Crystal & Case & Functional & Remark & Dissociation energy (T = 0 K) [eV] \\
\hline
gas-phase dissociation InMeBr⁻ → InMe + Br⁻ & - & ωB97M-V//ωB97X-D3(BJ) & not checked against measurements & 1.13 \\
the gas-phase dissociation Co(CO)(NO)⁻ → Co(CO)⁻ + NO & - & ωB97M-V//ωB97X-D3(BJ) & not checked against measurements; spin-contaminated & 2.78 \\
reaction GaH₂(OH₂)⁺(g) → GaH(OH₂)(g) + H⁺(g) & - & ωB97M-V//ωB97X-D3(BJ) & not checked against measurements & 9.44 \\
ZrCl₃ + H⁺ dissociation channel of the isolated, rearranged ZrHCl₃⁺ ion & - & ωB97M-V//ωB97X-D3(BJ) & not checked against measurements & 6.52 \\
gas-phase dissociation GeMe3(SMe)⁺ → GeMe2(SMe) + CH3⁺ & - & ωB97M-V//ωB97X-D3(BJ) & not checked against measurements & 4.89 \\
the gas-phase dissociation ZnCl(OiPr)⁺ → Zn(OiPr) + Cl⁺ & - & ωB97M-V//ωB97X-D3(BJ) & not checked against measurements; the ion is at best metastable & 8.13 \\
gas-phase dissociation TiCl3(NSi2H6)⁺ → TiCl3 + NSi2H6⁺ (rearranged) & - & ωB97M-V//ωB97X-D3(BJ) & not checked against measurements; the ion is at best metastable & -0.30 \\
HfO + H⁺ dissociation channel of the isolated, rearranged Hf(O)H⁺ ion & - & ωB97M-V//ωB97X-D3(BJ) & not checked against measurements & 8.31 \\
gas-phase dissociation AlCl2(StBu)⁺ → AlCl2 + StBu⁺ (rearranged) & - & ωB97M-V//ωB97X-D3(BJ) & not checked against measurements & 1.28 \\
reaction IrO₂I⁺(g) → IrO₂(g) + I⁺(g) & - & ωB97M-V//ωB97X-D3(BJ) & not checked against measurements; includes a large, rough spin-orbit shift & 2.88 \\
gas-phase reaction AsO₂I⁻ → AsO₂⁻ + I & - & ωB97M-V//ωB97X-D3(BJ) & not checked against measurements & 0.95 \\
the gas-phase dissociation SiF2I2⁻ → SiF2I + I⁻ & - & ωB97M-V//ωB97X-D3(BJ) & not checked against measurements & 1.59 \\
the gas-phase dissociation MoCpCl(CO)3⁻ → MoCl(CO)3⁻ + Cp & - & ωB97M-V//ωB97X-D3(BJ) & not checked against measurements & 1.71 \\
the gas-phase dissociation AlF3(C2H4)⁻ (rearranged) → AlF3⁻ + C2H4 & - & ωB97M-V//ωB97X-D3(BJ) & not checked against measurements & 1.23 \\
the gas-phase dissociation SnOBr2⁻ → SnOBr + Br⁻ & - & ωB97M-V//ωB97X-D3(BJ) & not checked against measurements & 2.00 \\
gas-phase dissociation WCp2H2⁺ → WCp2H + H⁺ & - & ωB97M-V//ωB97X-D3(BJ) & not checked against measurements & 10.50 \\
reaction AlCl(OH)⁺(g) → Al(OH)⁺(g) + Cl(g) & - & ωB97M-V//ωB97X-D3(BJ) & not checked against measurements & 4.44 \\
reaction VO(OH)₃⁺(g) → VO(OH)₂⁺(g) + OH(g) & - & ωB97M-V//ωB97X-D3(BJ) & not checked against measurements & 1.77 \\
gas-phase reaction MoBr₂(CO)₃⁻ → MoBr(CO)₃ + Br⁻ & - & ωB97M-V//ωB97X-D3(BJ) & not checked against measurements & 2.46 \\
reaction As(SH)₂⁺(g) → As(SH)⁺(g) + SH(g) & - & ωB97M-V//ωB97X-D3(BJ) & not checked against measurements & 3.25 \\
gas-phase dissociation of the loosely bound MoO₂Cl₂(AsH₃)⁻ complex into MoO₂Cl₂⁻ and AsH₃ & - & ωB97M-V//ωB97X-D3(BJ) & not checked against measurements & 0.14 \\
reaction AlI₂⁺(g) → AlI(g) + I⁺(g) & - & ωB97M-V//ωB97X-D3(BJ) & not checked against measurements & 4.62 \\
gas-phase dissociation OsCp⁺ → Os + Cp⁺ & - & ωB97M-V//ωB97X-D3(BJ) & not checked against measurements; unsure, as CCSD(T) disagrees & 5.34 \\
gas-phase dissociation Et2S2⁺ → CH3CHSSCH2CH3 + H⁺ & parent molecule: diethyl disulfide & ωB97M-V//ωB97X-D3(BJ) & not checked against measurements & 9.60 \\